DFT results

Task: estimate the DFT-PBEsol result for Zn₄S₃O (P3m1, trigonal) ((0001) biaxial strain, ε∥ = +2%, ε⊥ = 0).
Answer: energy relative to the unstrained cell 6.680 meV/atom and mean in-plane stress, positive in tension 3.672 GPa

Q: What does r2SCAN+rVV10 give for HfZrS₄ (P-3m1, trigonal) (biaxially strained by +1.5% in the (0001) plane)?
A: The energy relative to the unstrained cell is 5.147 meV/atom and the mean in-plane stress, positive in tension is 2.476 GPa.

Q: What does PET-MAD-S 1.6+D3(BJ) (machine-learned potential) give for Mg₂ZnO₃ (C2/m, monoclinic) (biaxially strained by -1% in the (001) plane)?
A: The energy relative to the unstrained cell is 2.158 meV/atom and the mean in-plane stress, positive in tension is -3.757 GPa.

Q: What does r2SCAN+SOC give for a sheet of TiSTe (+3% uniaxial strain along a shortest lattice vector, other dimensions held)?
A: The energy relative to the unstrained cell is 6.424 meV/atom and the uniaxial stress, positive in tension is 1.835 N/m.

Task: estimate the SevenNet-0+D3(BJ) (machine-learned potential) result for TiSnS₄ (P3m1, trigonal) (-2.25% [11-20] uniaxial strain).
Answer: energy relative to the unstrained cell 3.400 meV/atom and uniaxial stress, positive in tension -2.404 GPa

Task: estimate the DFT-PBEsol result for GeSiO₄ (P321, trigonal) (biaxially strained by +2% in the (0001) plane).
Answer: energy relative to the unstrained cell 2.343 meV/atom and mean in-plane stress, positive in tension 1.192 GPa

Q: What does DFT-PBEsol give for Cs2PdI6 (Fm-3m) (+2% uniaxial strain along [110])?
A: The energy relative to the unstrained cell is 0.445 meV/atom and the uniaxial stress, positive in tension is 0.221 GPa.

Task: estimate the DFT-PBE result for Ni₂AlSb (P4mm, tetragonal) (biaxially strained by +3% in the (100) plane) (remark: doubtful).
Answer: energy relative to the unstrained cell 5.973 meV/atom

Q: What does SevenNet-l3i5 (machine-learned potential) give for a sheet of VOCl (+2.4% biaxial strain in its plane)?
A: The energy relative to the unstrained cell is 9.635 meV/atom and the mean in-plane stress, positive in tension is 2.880 N/m.

Task: estimate the DFT-PBEsol result for Co₃Ag (Pmmm, orthorhombic) (biaxially strained by +1.5% in the (001) plane) (remark: doubtful).
Answer: energy relative to the unstrained cell 4.616 meV/atom

Task: estimate the DFT-PBE result for B₂AsSb (R3m, rhombohedral) (-1% [0001] uniaxial strain).
Answer: energy relative to the unstrained cell 1.343 meV/atom and uniaxial stress, positive in tension -2.659 GPa

Task: estimate the MACE-MPA-0 (machine-learned potential) result for a 2D slab of B₂PN (-3% equibiaxial in-plane strain) (remark: doubtful: it relaxed to a cell whose proportions differ from the given one's by over 8%).
Answer: energy relative to the unstrained cell 35.98 meV/atom and mean in-plane stress, positive in tension -5.879 N/m

Q: What does PET-OMAD-S (machine-learned potential) give for Sn₄SSeTe₂ (P2/m, monoclinic) (biaxially strained by +1.5% in the (001) plane)?
A: The energy relative to the unstrained cell is 2.326 meV/atom and the mean in-plane stress, positive in tension is 0.849 GPa.

Q: What does PET-OMAD-S (machine-learned potential) give for BaTaO₃ (Pm-3m, cubic) (biaxially strained by +1.5% in the (111) plane)?
A: The energy relative to the unstrained cell is 5.581 meV/atom and the mean in-plane stress, positive in tension is 4.353 GPa.

Q: What does DFT-PBE give for rutile GeO2 (P42/mnm) (-3% uniaxial strain along [001])?
A: The energy relative to the unstrained cell is 11.63 meV/atom and the uniaxial stress, positive in tension is -13.15 GPa.

Task: estimate the DFT-PBEsol result for cubic perovskite CsCaF3 (Pm-3m) (-2% biaxial strain in the (001) plane).
Answer: energy relative to the unstrained cell 6.159 meV/atom and mean in-plane stress, positive in tension -2.759 GPa